Computed values

Compound; Space group; System; Functional; Remark; Result; observed
ordered Ta0.25Nb0.75N (100) surface; Imm2, no. 44; 5.9 Å film; PBE; -; work function 3.85 eV; -
antimony telluride; R-3m, no. 166; two-dimensional structure, 2 layers; PBE+D3(BJ); -; cleavage energy 0.49 J/m2; -
AlIn3B2P3Sb3; P31m, no. 157; -; HSE06@PBE; -; calculated band gap 1.25 eV; -
TiLaSi2; Pmn21, no. 31; -; PBEsol; -; "lattice constant a 3.725 Å; lattice constant b 7.710 Å; lattice constant c 5.343 Å; density 5.258 g/cm³; mean distance to the nearest neighbour 2.612 Å; shortest distance between two atoms 2.448 Å"; -
Ti4CN3; P4/mmm; B substituting for N (site 2 of 2), 1 in 12; PBE; -; density of states within about 0.4 eV of the Fermi level 0.337 states/eV per atom; -
ε-InAu3 (100) surface; -; 7.1 Å film; LDA; doubtful: it includes the strain energy of another functional's geometry; surface energy 1.04 J/m2; -
γ-gallium selenide; -; two-dimensional structure, 1 layer; HSE06@PBE; -; electron affinity 3.43 eV; GaSe (phase not stated): electron affinity 3.35 eV
ordered W0.5Mo0.5O3; Pm, no. 6; two-dimensional structure, 2 layers; LAK; doubtful; ionization potential 8.03 eV; -